DFT results

[r2SCAN with half a core hole] low-density a-InGaZnO4 model with ρ = 5.24 g·cm⁻³, O atom (neighbours Ga at 1.79 Å (which has 4 O), Ga at 1.79 Å (4 O); 2.98 Å from the defect) at an O vacancy (charge +2; the missing O was bonded to 2 In and 2 Zn; nearest metals Zn at 2.3 Å, Zn at 3.1 Å, In at 3.1 Å and In at 3.2 Å) (remark: such values missed their lab check; a learned potential made the glass): O K-edge absorption onset shift relative to the same atom without the defect = -0.90 eV, ΔE_centroid (O K-edge XAS, relative to the same atom without the defect) = -0.57 eV